Calculated properties

La2ScInO6 in P21/c, #14, holes
functional: r2SCAN + spin-orbit coupling
thermopower at 900 K for a doping level of 1e+18 cm⁻³: 781 uV/K
thermopower at 900 K for a doping level of 1e+19 cm⁻³: 583 uV/K
thermopower at 900 K for a doping level of 1e+20 cm⁻³: 387 uV/K
thermopower at 900 K for a doping level of 1e+21 cm⁻³: 207 uV/K

AgGaSeS in I212121, #24, calculated at 300 K
functional: DFT-r2SCAN
frequency ω at which the normalized cumulative κ_L of 100 nm grains reaches 50%: 46 1/cm
frequency ω at which the normalized cumulative κ_L of 100 nm grains reaches 90%: 227 1/cm

GeP2Se6 in R3, #146, holes
functional: HSE06 + spin-orbit coupling
thermopower at 300 K for a doping level of 1e+18 cm⁻³: 668 uV/K
thermopower at 300 K for a doping level of 1e+19 cm⁻³: 470 uV/K
thermopower at 300 K for a doping level of 1e+20 cm⁻³: 279 uV/K
thermopower at 300 K for a doping level of 1e+21 cm⁻³: 119 uV/K

copper(II) iodate in P21/m, #11
functional: DFT-HSE06
electronic part of the relative permittivity (ε_el): 4.21
optical refractive index: 2.05
birefringence δ: 0.237
below-bandgap Fresnel reflectance: 0.119
α_el: 15.6 Å³ per formula unit
experimental value: Cu(IO3)2 (α, P21): refractive index 1.88 (single crystal, at 589 nm, least principal value)

low-temperature 4H-strontium manganite, calculated at 600 K
functional: r2SCAN+U
frequency ω at which the normalized cumulative κ_L of 100 nm grains reaches 50%: 152 1/cm
frequency ω at which the normalized cumulative κ_L of 100 nm grains reaches 90%: 497 1/cm

ZnInGaSeS3 in P1, #1
functional: DFT-r2SCAN
strongest infrared line wavenumber: 298 1/cm
intensity of the strongest IR band: 520 km/mol
ΣI_IR: 1977 km/mol
maximum polar LO phonon wavenumber: 369 1/cm

BaGe7P12 in R-3, #148, holes
functional: HSE06 + spin-orbit coupling
thermopower at 900 K for a doping level of 1e+18 cm⁻³: 696 uV/K
thermopower at 900 K for a doping level of 1e+19 cm⁻³: 498 uV/K
thermopower at 900 K for a doping level of 1e+20 cm⁻³: 304 uV/K
thermopower at 900 K for a doping level of 1e+21 cm⁻³: 128 uV/K

LaFeN2 in P3121, #152, calculated at 300 K
functional: DFT-r2SCAN
lattice thermal conductivity: 8.0 W/mK
κ_lat without phonon-isotope scattering: 8.0 W/mK
lattice thermal conductivity including grain-boundary scattering (100 nm grains): 3.9 W/mK
lattice thermal diffusivity: 3.5 mm²/s
constant-volume heat capacity: 2.27 MJ/(m³ K)
anharmonic phonon line width in % of frequency (heat-capacity-weighted average): 1.3

CrSnGeO6 in P42nm, #102
functional: r2SCAN+U and HSE06
single-crystal elastic constant C11: 312 GPa
single-crystal elastic constant C12: 200 GPa
single-crystal elastic constant C13: 167 GPa
single-crystal elastic constant C33: 480 GPa
single-crystal elastic constant C44: 36.6 GPa
single-crystal elastic constant C66: 231 GPa

silver titanium phosphate in R-3c, #167
functional: DFT-r2SCAN
temperature derivative of thermal pressure in the a direction at 300 K: -0.76 MPa/K
thermal pressure coefficient along the b axis at 300 K: -0.76 MPa/K
temperature derivative of thermal pressure in the c direction at 300 K: 1.2 MPa/K

Ba5Hf4S13 in I4/mmm
functional: r2SCAN + spin-orbit coupling
remark: The undoped crystal's own electrons and holes change the coefficient by 10 μV/K or more up to 10¹⁹ per cm³ at 900 K, and the second set's often at heavier doping and lower temperature too. Those values hang on the gap, and on giving electrons and holes the same relaxation time. r2SCAN usually makes a gap too narrow. HSE06 gives these bands a gap of 1.37 eV
intrinsic σ/τ at 600 K: 0.0018 ×10¹⁸ per Ω m s
intrinsic σ/τ at 900 K: 0.056 ×10¹⁸ per Ω m s

MgHfIrAl in F-43m, #216, calculated at 600 K
functional: DFT-r2SCAN
median mean free path of heat-carrying phonons: 17 nm
median heat-carrier speed: 2.3 km/s
median relaxation time τ of the heat carriers: 7.3 ps